Calculated properties

The reaction [C2H3O2]* + Hf(OtBu)4 → OtBu* + [C2H3O2]Hf(OtBu)3 (Hf(OtBu)4 = tetrakis(tert-butoxo)hafnium) at a full inhibitor layer of acetic acid (bound by AcOH + NH2* → C2H3O2* + NH3; 4.3 per nm²) on amorphous Si3N4 with 4.3 NH2 and 4.3 NH per nm² (1.16 nm² cell, gas at 10 Pa) was studied in transition-state theory on rev-vdW-DF2//r²SCAN+rVV10 (remark: not checked against measurements; a higher saddle may lie on the way; crowded by its periodic images; from a constrained structure, not a true saddle; its edge-sharing tetrahedra may be unusually reactive; one patch of a glass that a learned potential made; the slab has a lower form; with estimated vibrations), where its log10 of the first-order rate constant for reaction of the adsorbed species, in s⁻¹, at 250 °C equals -16.3.

The reaction RuCpEt(CO)2 → Ru(C5H5)Et(CO)* + CO* (RuCpEt(CO)2 = dicarbonyl(cyclopentadienyl)(ethyl)ruthenium) at a full inhibitor layer of aniline (bound by aniline → C6H6N* + ½ H2; 1.9 per nm²) on bare Ru(0001) (1.57 nm² cell, gas at 10 Pa) was studied in transition-state theory on optB88-vdW//r²SCAN+rVV10 (remark: not checked against measurements; the inhibitors move aside, over an unknown barrier; with estimated vibrations), where its log10 of the first-order rate constant for reaction of the adsorbed species, in s⁻¹, at 250 °C equals 12.2.

Within transition-state theory on HSE06-D3(BJ)//r²SCAN+rVV10, the reaction MoF6 → MoF5* + F* at a full inhibitor layer of acetic acid (bound by AcOH + OH* → C2H3O2* + H2O; 3.4 per nm²) on amorphous SiO$_2$ with 4.1 OH/nm² (1.45 nm² surface unit cell, gas-phase pressure of 10 Pa) (remark: not checked against measurements; an unconfirmed saddle; one patch of a glass that a learned potential made; the slab has a lower form; with estimated vibrations) is found to have a log10 of the first-order rate constant for reaction of the adsorbed species, in s⁻¹, at 400 °C of 1.3.

Within transition-state theory on optB88-vdW//r²SCAN+rVV10, the reaction HfCl4 → HfCl3* + Cl* at a full inhibitor layer of iodoethane (bound by EtI → C2H5* + I*; 1.7 per nm²), less one molecule per cell, on amorphous HfO$_2$ with 6.7 OH/nm² (1.19 nm² surface unit cell, gas-phase pressure of 10 Pa) (remark: not checked against measurements; one patch of a glass that a learned potential made; with estimated vibrations) is found to have a log10 of the first-order rate constant for reaction of the adsorbed species, in s⁻¹, at 250 °C of 0.1.